compound & system & functional & remark & binding energy E$_{b}$ of the titanium 2p3/2 level with respect to the Fermi energy after calibration to one experimental line [eV] \\
\hline
TiN(111) covered by 2/3 ML O + 1/3 ML OH, both on the N sites that continue the bulk lattice & surface Ti atom (bonded to 6 N; 3.6 Å below the surface's top heavy atom; one of 12 alike) & r2SCAN ΔSCF on r2SCAN+rVV10 geometries & its lab check passed, but had no case like this; an idealized termination; its calibration, in a metal, may not carry over & 454.60 \\